Ti₂HfS₆ (P3̄1m) | B1WC | calculated band gap 1.12 eV
ScBa₂O₃Cl (P4/nmm) | DFT (LDA) | calculated band gap 3.39 eV
ordered Cd₀.₅Zn₀.₅Se (P4̄m2), (001)-plane biaxial strain: +1% | Stillinger-Weber (force field) | energy relative to the unstrained cell 1.614 meV/atom | mean in-plane stress, positive in tension 1.016 GPa
AlB2-type TiB2 (P6/mmm), -1.2% biaxial strain in the (10-10) plane | PET-MAD-S 1.6 (machine-learned potential) (remark: without LO-TO splitting) | highest zone-center phonon 847 cm⁻¹
Al₂In₆N₅As₃ (Cm) | PET-OMat-S (machine-learned potential) | shear modulus (Hill average) 35.47 GPa | Young's modulus (Hill average) 93.95 GPa | Poisson's ratio (Hill average) 0.325 | longitudinal speed of sound in a polycrystal 4.843 km/s | transverse speed of sound in a polycrystal 2.468 km/s | elastic Debye temperature 311.3 K
Na2CdSiS2Se2 (Fmm2) | r2SCAN-L | electron effective mass 0.25 electron masses
PtWTaTi (F4̄3m) | DFT-r2SCAN | volume 16.1 Å³ per atom
double perovskite TaScBa₂O₆ | DFT (LDA) | mean electronic relative permittivity 5.045 | long-wavelength refractive index (mean over directions) 2.246 | birefringence (extraordinary less ordinary index) 0.000
NiSrP (P6̄m2) | DFT-r2SCAN | formation energy -0.95 eV per atom
NiRh₂Zr (P4/mmm) | DFT-HSE06 | formation energy -0.73 eV per atom
BaPO3 (R3m) | DFT-r2SCAN | calculated smallest direct gap 1.471 eV
PtFrH₂ (Cmcm) | DFT-HSE06 | formation energy -0.35 eV per atom